DFT results

When Sn at an Si lattice site, negative Frank partial (vacancy type), in cubic Si [Fd-3m] (Burgers vector 1/3⟨111⟩, line along ⟨110⟩, fault plane (111), core structure: 5/7 ring, with every atom fourfold, one defect per 15.4 Å of line) is calculated with r2SCAN meta-GGA, the shortest bond length of Sn at the dislocation core in the 0 charge state is 2.57 Å, the net atomic charge of Sn at the dislocation core from Löwdin population analysis, charge state 0 is 0.16 e, the separation between the most favourable binding site and the centre of the dislocation core in charge state 0 is 3.7 Å and the ΔV/V (Voronoi) of its most favorable site in the clean core (q = 0) is 9.8 %.